{"formula": "cadmium manganese sulfide Cd₄MnS₅", "sg": "No. 82", "case": "S-site P (P_{S}) (next to 3 Cd and 1 Mn), 1 in every 15 substituted", "xc": "r2SCAN", "total spin magnetic moment of the cell [μB]": 14, "largest single-site spin moment (m_max) [μB]": 4.345}
{"formula": "lanthanum iron aluminum carbide La₂FeAlC", "sg": "No. 123", "xc": "PBEsol", "bulk modulus B [GPa]": 88}
{"formula": "M-type LuTaO₄", "sg": "No. 15", "xc": "r2SCAN+rVV10", "calculated maximum bandgap in the neighbourhood of the Fermi energy [eV]": 4.588, "calculated HOMO-LUMO energy gap ΔEHL [eV]": 4.588}
{"formula": "Rb2Sb2Al2O7", "sg": "P-3m1", "case": "(10-11) surface, 12.7 Å film", "xc": "PBEsol+D3(BJ)", "ionization potential [eV]": 4.53}
{"formula": "intermetallic MgZrNi₂", "sg": "No. 225", "case": "(110) surface plane, t_film = 6.6 Å", "xc": "r2SCAN", "work function Φ [eV]": 3.96}
{"formula": "HfMn2Pt9", "sg": "P4/mmm", "xc": "BLYP", "electronic density of states near the Fermi level (within about 0.4 eV) [states/eV per atom]": 0.710, "spin polarization near EF [%]": 27.25, "largest single-site spin moment (m_max) [μB]": 3.738}
{"formula": "WRh5", "sg": "Amm2", "case": "neutral Rh vacancy (site 5 of 5), 36-atom cell", "xc": "PBEsol", "electronic density of states near the Fermi level (within about 0.4 eV) [states/eV per atom]": 1.056}
{"formula": "strontium copper oxide SrCuO₂", "sg": "No. 63", "case": "(100) surface plane, t_film = 7.2 Å", "xc": "r2SCAN+D3(BJ)-ATM", "electronic density of states near the Fermi level (within about 0.2 eV) [states/eV per atom]": 0.270}
{"formula": "Nb8Pb", "sg": "I4/mmm", "xc": "r2SCAN+rVV10", "electronic density of states near the Fermi level (within about 0.4 eV) [states/eV per atom]": 0.997}
{"formula": "MgPb₃Se₂Te₂", "sg": "No. 160", "case": "neutral Pb antisite on the Te site (Pb_{Te}) (next to 6 Pb), simulation box of 32 atoms", "xc": "PBEsol", "remark": "doubtful: the moment doesn't fit the electron count, so bands are partly filled on this k-mesh", "total spin magnetic moment of the cell [μB]": 1.461, "largest single-site spin moment (m_max) [μB]": 0.346}
{"formula": "Ta5Cu4Ge4", "sg": "P-1", "case": "neutral N interstitial, 26-atom cell", "xc": "HSE06", "electronic density of states near the Fermi level (within about 0.4 eV) [states/eV per atom]": 0.256}
{"formula": "intermetallic BaRh₂Zn", "sg": "No. 166", "case": "Rh-site Ag (Ag_{Rh}), with 12.5% silver", "xc": "r2SCAN", "electronic density of states near the Fermi level (within about 0.4 eV) [states/eV per atom]": 0.537}
{"formula": "A15 V₃Au", "case": "Au-site Ta (Ta_{Au}), 1 in every 8 substituted", "xc": "r2SCAN", "substitution energy E_sub [eV]": -0.05}
{"formula": "intermetallic Sr₂LaCu₉", "sg": "No. 12", "xc": "r2SCAN", "electronic density of states near the Fermi level (within about 0.4 eV) [states/eV per atom]": 0.505}
{"formula": "A15 Cr₃Ir", "xc": "r2SCAN+rVV10+SOC", "electronic density of states near the Fermi level (within about 0.4 eV) [states/eV per atom]": 1.278}
{"formula": "YPdAu4", "sg": "R3m", "case": "In substituting for Au (6-fold site), 1 in 16", "xc": "LDA", "electronic density of states near the Fermi level (within about 0.4 eV) [states/eV per atom]": 0.427}
{"formula": "strontium zinc fluoride SrZnF₄", "sg": "No. 15", "case": "Sr-site Lu (Lu_{Sr}), 1 in every 4 substituted", "xc": "LDA", "remark": "doubtful: it includes the strain energy of another functional's geometry", "substitution energy E_sub [eV]": 0.93}
{"formula": "Na₂AgAsS₄", "sg": "No. 82", "xc": "HSE06", "calculated min. direct gap [eV]": 2.386}
{"formula": "intermetallic Mg₄La₂PtAg", "sg": "No. 38", "xc": "r2SCAN+SOC", "electronic density of states near the Fermi level (within about 0.2 eV) [states/eV per atom]": 0.519}
{"formula": "SrCaZnPAs", "sg": "No. 36", "xc": "r2SCANh", "calculated maximum bandgap in the neighbourhood of the Fermi energy [eV]": 1.589, "calculated HOMO-LUMO energy gap ΔEHL [eV]": 1.589}
{"formula": "lanthanum cobalt carbide LaCoC", "sg": "No. 14", "case": "(001) surface plane, t_film = 11.1 Å", "xc": "HSE12s+SOC", "remark": "doubtful", "electron affinity [eV]": 2.22}
{"formula": "ordered Ge₀.₂₅Si₀.₇₅", "sg": "No. 115", "case": "Si-site Sn (Sn_{Si}) (site 3 of 4), 1 in every 24 substituted", "xc": "PBEsol", "substitution energy E_sub [eV]": 0.49}
{"formula": "intermetallic Mg₄AuZn₃", "sg": "No. 166", "xc": "HSE06", "remark": "doubtful: it includes the strain energy of another functional's geometry", "E_f [eV/atom]": -0.20}
{"formula": "La2Pt4NiGa3", "sg": "C222", "case": "Pb substituting for Ga (5-fold site), 1 in 9", "xc": "OFR2", "electronic density of states near the Fermi level (within about 0.4 eV) [states/eV per atom]": 0.628}